formula  space group  case  theory  average electron effective mass [m_0]
Sc2AsPO8  I-4m2  +0.75% biaxial strain in the (001) plane  DFT-r2SCAN  0.89
TiAlPbLaO6  P4/nmm  -  AM05  0.59
AuGaBr4  C2/m  on the lattice of AuInBr4  PBE+D3(BJ)  0.39
PtMg2O4  Imma  uniaxial strain ∥ [001]: -1.5%  DFT (LDA)  0.70